Computed values

According to HSE06-D3(BJ)//r2SCAN+rVV10, the reaction H* + H* → H2(g) (recombinative desorption) at neighbouring atoms of two dimers in one row (Si-H and Si-H) on hydrogen-terminated Si(001)-2×1 surface with one carbon atom just beneath the reaction site (surface cell area 2.36 nm²) (remark: r2SCAN+rVV10 missed its lab check on barriers) has an activation barrier of 2.73 eV and a reverse barrier (from the adsorbed products) of 0.40 eV.